Computed values

Calculations on Cd on Ga's site next to P on N's site in wurtzite GaN (space group P63mc) (charge 0, spin 1/2, about Cs symmetry, nucleus: N with 4 Ga at 1.94 to 1.96 Å, 3.17 Å from the atom with the most spin, mean of 2 alike) with r2SCAN on HSE06 geometries (remark: in a test radical the isotropic part was over 25% off the all-electron value) yield an isotropic part of the nitrogen-14 hyperfine tensor of 7.24 MHz and an axial part b of the ¹⁴N hyperfine interaction (A∥ = a_iso + 2b) of 2.69 MHz. With DD-PBE0 on HSE06 geometries, we obtain for substitutional Mg on the Al site complexed with substitutional Zn on the Al site (Mg_Al–Zn_Al) in wurtzite AlN (space group P6_3mc, no. 186) (charge +1, spin 3/2, about C1 symmetry, nucleus: N with 3 Al at 1.88 to 1.92 Å and 1 Zn at 2.02 Å, 6.11 Å from the atom with the most spin) (remark: the ground state is unsure) an isotropic part of the nitrogen-14 hyperfine tensor of 4.24 MHz, an axial part b of the ¹⁴N hyperfine interaction (A∥ = a_iso + 2b) of 6.61 MHz, a ¹⁴N NQCC of 3.94 MHz and a net spin within the atom's Voronoi cell of 0.419 electrons. With HSE06, we obtain for substitutional Bi on the Si site (Bi_Si) in β-Si3N4 (charge 0, spin 1/2, about Cs symmetry, nucleus: N with 2 Si at 1.67 to 1.69 Å and 1 Bi at 2.11 Å, with the most spin, mean of 2 alike) (remark: this charge is never the stable one) an isotropic part of the nitrogen-14 hyperfine tensor of 57.7 MHz, an axial part b of the ¹⁴N hyperfine interaction (A∥ = a_iso + 2b) of 12.2 MHz, a ¹⁴N NQCC of -2.36 MHz, an EFG asymmetry parameter η of 0.54, a net spin within the atom's Voronoi cell of 0.223 electrons and a N_s↑ − N_s↓ in the atom's PAW sphere of 0.021 electrons.